Calculated properties

Li2B2Se5 (C2/c) by the study of doping limits (r2SCAN+rVV10, against HSE06's band edges) → CBM energy minus n-type Fermi-level pinning energy 1.13 eV, p-type dopability limit above the valence band edge 0.03 eV, higher of the two doping limits, each measured into the gap from its band edge 1.13 eV
Cu2CdGeTe2Se2 (C2) by the study of doping limits (r2SCAN+rVV10, against HSE06's band edges) → CBM energy minus n-type Fermi-level pinning energy 0.29 eV, p-type dopability limit above the valence band edge -0.08 eV
CaBiO3 (P21/c) by the study of doping limits (r2SCAN, against HSE06's band edges) → CBM energy minus n-type Fermi-level pinning energy 1.14 eV
ZnPt3O6 (Cmmm) by the study of doping limits (r2SCAN, against HSE06's band edges) → CBM energy minus n-type Fermi-level pinning energy 0.538 eV, p-type dopability limit above the valence band edge -0.96 eV
NaGaTe2 (I4/mcm) by the study of doping limits (r2SCAN+rVV10, against HSE06's band edges) → CBM energy minus n-type Fermi-level pinning energy -0.18 eV, p-type dopability limit above the valence band edge -0.24 eV
Na2ThSe3 (C2/m) by the study of doping limits (r2SCAN+rVV10, against HSE06's band edges) → CBM energy minus n-type Fermi-level pinning energy -0.33 eV, p-type dopability limit above the valence band edge 0.44 eV, higher of the two doping limits, each measured into the gap from its band edge 0.44 eV
Bi2SnTe4 (R-3m) by the study of doping limits (r2SCAN+rVV10, against HSE06's band edges) → CBM energy minus n-type Fermi-level pinning energy 0.29 eV, p-type dopability limit above the valence band edge 0.04 eV
enargite-type Cu3PS4 by the study of doping limits (r2SCAN, against HSE06's band edges) → CBM energy minus n-type Fermi-level pinning energy 1.069 eV, p-type dopability limit above the valence band edge -1.14 eV
CuMgInTe3 (Cm) by the study of doping limits (r2SCAN, against HSE06's band edges) → CBM energy minus n-type Fermi-level pinning energy 0.42 eV, p-type dopability limit above the valence band edge 0.24 eV, lower of the n-type and p-type doping limits 0.24 eV
ZrSeS (P3m1) by the study of doping limits (r2SCAN+rVV10, against HSE06's band edges) → CBM energy minus n-type Fermi-level pinning energy -0.86 eV
Mg2TeSe (I-42d) by the study of doping limits (r2SCAN+rVV10, against HSE06's band edges) → CBM energy minus n-type Fermi-level pinning energy -0.39 eV, p-type dopability limit above the valence band edge 0.38 eV, higher of the two doping limits, each measured into the gap from its band edge 0.38 eV
kesterite Cu2MgSnSe4 by the study of doping limits (r2SCAN, against HSE06's band edges) → CBM energy minus n-type Fermi-level pinning energy 0.26 eV, p-type dopability limit above the valence band edge 0.24 eV, lower of the n-type and p-type doping limits 0.24 eV
K3NO4 (Pnma) by the study of doping limits (r2SCAN, against HSE06's band edges) → CBM energy minus n-type Fermi-level pinning energy 2.36 eV
Hg3CdTe4 (I-42m) by the study of doping limits (r2SCAN+rVV10, against HSE06's band edges) → CBM energy minus n-type Fermi-level pinning energy -0.53 eV, p-type dopability limit above the valence band edge -0.30 eV
BaIn4Se7 (Pmn21) by the study of doping limits (r2SCAN+rVV10, against HSE06's band edges) → CBM energy minus n-type Fermi-level pinning energy 0.28 eV
Ba2InO3F (P4/nmm) by the study of doping limits (r2SCAN, against HSE06's band edges) → CBM energy minus n-type Fermi-level pinning energy 1.19 eV, p-type dopability limit above the valence band edge 0.49 eV